Computed values

Crystal; System; Functional; Einstein frequency along the stiffest axis (all other atoms fixed) [1/cm]
4H-SiC; fluorine incorporated on the carbon sublattice paired with nitrogen incorporated on the carbon sublattice, 4H polytype, charge -1, C1 symmetry, atom: the defect's N, with 3 Si as neighbours; PBEsol at r²SCAN's lattice; 806